Computed values

Calculations on HfTiSr2O6 [Amm2] (biaxial ε∥ = -1%, (001) plane) with DFT (PBE) yield a longest Sr–neighbour distance in the first coordination sphere of 3.199 Å and an out-of-plane strain normal to (001) of 0.758 %.
With DFT (PBEsol), we obtain for Ru2SrBaO6 [Amm2] (biaxial ε∥ = +1.2%, (001) plane) a longest Sr–neighbour distance in the first coordination sphere of 2.615 Å and an out-of-plane strain normal to (001) of -1.155 %.
With DFT (PBE), we obtain for strontium titanium oxide [Amm2] (biaxial ε∥ = -1%, (010) plane) a longest Sr–neighbour distance in the first coordination sphere of 2.882 Å and an out-of-plane strain normal to (010) of 0.529 %.
Calculations on BaSrZr2O6 [Amm2] with DFT (PBEsol) yield a longest Sr–neighbour distance in the first coordination sphere of 3.195 Å.
Calculations on NbRuSr2O6 [C2/m] (biaxial ε∥ = +0.8%, (001) plane) with DFT (PBEsol) yield a longest Sr–neighbour distance in the first coordination sphere of 3.005 Å and an out-of-plane strain normal to (001) of -0.826 %.